Formula; Symmetry; Case; Theory; Theoretical band gap Eg [eV]; experiment
NiCaAs; No. 109; -; DFT-r2SCAN; 0.0; -
ZrICl; No. 187; -; DFT-HSE06; 0.8; -
GaAg2S2Cl; No. 36; -; r2SCAN+rVV10; 1.3; -
LuCuTeSe; P3m1; -; DFT-HSE06; 1.4; -
LuMgF5; C2/c; -; DFT-HSE06; 9.4; -
HfLi2N2; No. 164; -; DFT-HSE06; 3.0; -
TaCaO2N; No. 9; -; DFT-HSE06; 2.4; TaCaO2N (perovskite, Pnma): optical gap 2.4 eV (powder, from absorption onset wavelength, diffuse reflectance)
ReRhAs2Te2; No. 4; -; r2SCAN+rVV10; 0.4; -
BaCO3; R-3c; -; DFT-HSE06; 6.1; -
orthorhombic SnF2; -; -; DFT-HSE06; 4.2; -
Pb2TiGeO6; I4mm; -; DFT-HSE06; 3.4; -
PbSr3S4; No. 221; -; DFT-HSE06; 1.9; -
K2GeO6H6; No. 148; -; DFT-HSE06; 6.3; -
AuSr2; No. 139; -; DFT-PBE; 0.0; -
NiAs-type TiTe; -; spin polarisation off; r2SCAN+rVV10; 0.0; -
Na4BaP2; R-3m; -; DFT-HSE06; 1.6; -
TaO3CN; No. 5; -; r2SCAN+rVV10; 2.3; -
LiNH3I; No. 36; -; DFT-HSE06; 5.2; -
TlRbTe3; No. 15; -; DFT-HSE06; 1.2; -
orthorhombic Ca2Si; Pnma; -; DFT-HSE06; 0.7; band gap 0.9 eV (298 K, from conductivity slope or optical absorption edge, not stated which)
TlMg2; No. 141; -; DFT-r2SCAN; 0.0; -
LaBaNaCl6; No. 143; -; DFT-HSE06; 6.1; -
monoclinic Ga2Se3; -; -; DFT-HSE06; 1.9; band gap 1.96 eV (β, 300 K, indirect, electroabsorption)
LaInS2; R-3m; -; DFT-HSE06; 2.0; -
Ga2Mg2SrN4; No. 8; -; DFT-r2SCAN; 2.3; -
ThCuCsSe3; No. 63; -; DFT-HSE06; 2.5; -
KOCN; No. 46; -; DFT-HSE06; 6.4; -
RbGa3; I-4m2; start: r²SCAN; GW (G0W0 from r2SCAN); 0.5; -
NaN3; No. 119; -; DFT-HSE06; 5.4; -
LiAlF4; C2/c; -; DFT-r2SCAN; 8.5; -
PtS; No. 84; -; DFT-HSE06; 1.3; PtS (tetragonal, B17, P42/mmc): band gap 0.64 eV (polycrystal, thermal gap, p-type)
WK2O4; No. 12; -; DFT-r2SCAN; 5.2; -